{"formula": "ScAl2B2N5", "sg": "Imm2", "xc": "PBEsol", "V/N [Å³/atom]": 9.0}
{"formula": "V5Ru", "sg": "Cmmm", "case": "+1.5% equibiaxial strain in (100)", "xc": "HSE06", "lowest zone-center optical phonon frequency (negative if imaginary) [cm^-1]": 206.4}
{"formula": "spinel CdAl2O4", "sg": "Fd-3m", "xc": "PET-MAD-S 1.6 (machine-learned potential)", "V/N [Å³/atom]": 10.5}
{"formula": "MoAs", "sg": "P-6m2", "case": "on the lattice of MoP", "xc": "PBEsol", "remark": "without LO-TO splitting", "ω_max(Γ) [cm^-1]": 372}